Computed values

Formula, Symmetry, System, Theory, Remark, Result
Si in place of one Al atom 1.1 Å below the Al-terminated Al3Ti(110) surface, -, -, rev-vdW-DF2, -, z(Si) − z(top atoms of clean surface) -1.09 angstrom; Si displacement from the ideal lattice site 0.02 angstrom; shortest d(Si–Ti) 2.63 angstrom; shortest d(Si–Al) 2.77 angstrom; QTAIM charge of Si -1.28 e; maximum displacement of the host atoms 0.09 angstrom
Si vacancy near the interface of HfO2/SiO2 on Si0.75Ge0.25(001) strained to Si, -, "7.3 Å into the Si0.75Ge0.25 from interface 1, the upper (001) face of Si0.75Ge0.25 against SiO2, at a site bonded to 2 Ge + 2 Si", HISS, one site in one model; one charge is only metastable; not converged with the cell's size; a charge may be bound only by the small cell; an unsure charge correction; the same calculation in HSE06 missed its lab check, "ε(-2/-4) − E_VBM, Si₀.₇₅Ge₀.₂₅ -0.25 eV"
NiAl, "Pm-3m, no. 221", "step edge parallel to [1-10] between (110) terraces, unreconstructed, one layer high, from the vicinal (2 2 -1) surface with terraces 5.7 Å wide, second lowest-energy edge termination in PBEsol at midway chemical potentials, whose least coordinated atom is Ni with 7 neighbours, with 0.5 fewer Al atoms per period than the crystal and its terraces would have", LDA on rescaled PBEsol geometries, such dipoles came out smaller than the few measured ones, step dipole moment per repeat unit (positive when it reduces the work function) 0.073 D
gaseous Mo(CO)4(SMe2), -, name: tetracarbonyl(dimethyl sulfide)molybdenum, binary-encounter-Bethe (BEB) theory on Hartree-Fock orbitals with an ωB97M-V threshold, not checked against measurements; Hartree-Fock's electronic state may differ from DFT's, "rate coefficient for ionization by electron impact (Maxwell–Boltzmann distribution, k_BT_e = 2 eV) 1.3e-15 m³/s; rate coefficient for ionization by electron impact (Maxwell–Boltzmann distribution, k_BT_e = 3 eV) 7e-15 m³/s; rate coefficient for ionization by electron impact (Maxwell–Boltzmann distribution, k_BT_e = 5 eV) 3.5e-14 m³/s; rate coefficient for ionization by electron impact (Maxwell–Boltzmann distribution, k_BT_e = 10 eV) 1.7e-13 m³/s"
2H-MoS₂, "P6₃/mmc, no. 194", "S-site vacancy next to O substituting for S, 2H polytype, at the measured lattice, charge 0, C3v symmetry, atom: the defect's O, with 3 Mo as neighbours", r2SCAN meta-GGA, -, maximum eigenvalue of the atom's 3×3 on-site Hessian block (all other atoms frozen) 17.1 eV/Å²; middle eigenvalue of the on-site force-constant matrix with all other atoms held fixed 13.5 eV/Å²; self-force constant along the softest principal axis with the rest of the lattice frozen 13.5 eV/Å²
gas-phase dissociation Al(NEt2)3 → Al(NEt2)2 + NEt2, -, -, ωB97M-V//ωB97X-D3(BJ), not checked against measurements, BDE at 0 K 4.09 eV
the gas-phase silylation SiCl(CH3)3 + Si2H6 → CH3Si(CH3)2SiH3 + SiH3Cl, -, -, transition-state theory with Eckart tunneling on r2SCAN-D4//ωB97X-D3(BJ), not checked against measurements, log₁₀[k∞(100 °C)/(cm³ molec⁻¹ s⁻¹)] -50.6; log₁₀[k∞(200 °C)/(cm³ molec⁻¹ s⁻¹)] -43.0; log₁₀[k∞(300 °C)/(cm³ molec⁻¹ s⁻¹)] -38.1; log₁₀[k∞(400 °C)/(cm³ molec⁻¹ s⁻¹)] -34.6
cubic BAs, -, "Ru substituting for B, in the growth that favours it most, with chemical potentials relative to the elements of -1.35 eV for Ru and -0.24 eV for B", r2SCAN with HSE06 band edges, not checked against measurements, defect formation energy of the +1 charge state for EF at the valence band edge 2.95 eV; defect formation energy of the 0 charge state for EF at the valence band edge 3.95 eV; defect formation energy of the -1 charge state for EF at the valence band edge 5.51 eV; defect formation energy of the -2 charge state for EF at the valence band edge 8.05 eV; formation energy with the Fermi level at midgap 3.86 eV
clean molybdenum (110) surface, -, "inhibitor layer of pyrrole (bound by pyrrole → C4H4N* + ½ H2), 1.54 nm² cell", optB88-vdW//r2SCAN+rVV10, r2SCAN+rVV10 missed its lab check on layers' densities and losses, reaction energy per added molecule from 0 to 0.7 per nm² -1.84 eV; reaction energy per added molecule from 0.7 to 1.3 per nm² -1.90 eV; reaction energy per added molecule from 1.3 to 2 per nm² -1.98 eV; reaction energy per added molecule from 2 to 2.6 per nm² -1.84 eV; reaction energy per added molecule from 2.6 to 3.3 per nm² -1.26 eV; reaction energy per added molecule from 3.3 to 3.9 per nm² -0.56 eV
gaseous Re(O)Me, -, name: methyloxorhenium, PBE0-D3(BJ)//ωB97X-D3(BJ), "the singlet is spin-contaminated, so the true gap is probably about twice this", ΔE_elec(singlet − triplet) 0.28 eV
the gas-phase dissociative electron attachment e⁻ + GeH2F2 → GeH2F⁻ + F, -, -, ωB97M-V//ωB97X-D3(BJ), not checked against measurements, thermochemical threshold at 0 K 3.43 eV
isolated neutral Ar–Ga diatomic system, -, "lowest electronic state found, classical scattering by the repulsive part of the potential, Ar striking Ga at rest, by laboratory energy", scalar-relativistic r2SCAN, not checked against measurements, −(1/N)(dE/dx)_n at E = 157 eV 261 eV Å²; −(1/N)(dE/dx)_n at E = 472 eV 443 eV Å²; −(1/N)(dE/dx)_n at E = 1573 eV 752 eV Å²; −(1/N)(dE/dx)_n at E = 4719 eV 1090 eV Å²
wz-AlN with a cation-site B concentration of 8.33%, -, "(0001) film at -1% biaxial strain, one quasi-random Al44B4N48 cell, single domain", DFT (PBEsol), not checked against measurements, "e33 1.29 C/m2; e31 -0.66 C/m2; e15 -0.37 C/m2; effective thin-film piezoelectric coefficient e31,f -1.03 C/m2"
Sb-doped zinc-blende GaN (25% of cations replaced), -, "stress-free, one quasi-random Ga36Sb12N48 cell", r2SCAN+rVV10, -, Ga effective coordination number 3.9; mean bond distance of Ga to its bonded neighbours 1.963 angstrom; Sb effective coordination number 3.2; mean bond distance of Sb to its bonded neighbours 2.142 angstrom; N effective coordination number 3.6; mean bond distance of N to its bonded neighbours 1.985 angstrom
F on O's site in amorphous In-Ga-Zn oxide (In:Ga:Zn = 2:1:3), -, "at an O site originally bonded to Zn at 1.89 Å, In at 2.05 Å, In at 2.12 Å, Fermi level at the conduction band minimum, against ½F2 and ½O2", HISS, a learned potential made the glass; not checked against measurements; one site in one model, "defect formation energy, q = +1 -1.34 eV"
the gas-phase dissociative ionization e⁻ + Al(EtCp)Me2 → AlMe2 + EtCp⁺ + 2 e⁻, -, -, r2SCAN-D4//ωB97X-D3(BJ), not checked against measurements; a ground state's spin is unsure, thermochemical threshold at 0 K 10.93 eV